1. rhombohedral TeO$_{3}$ (space group R$\bar{3}$c): r2SCAN meta-GGA (remark: no self-trapped carrier was found) electron self-trapping energy 0.00 eV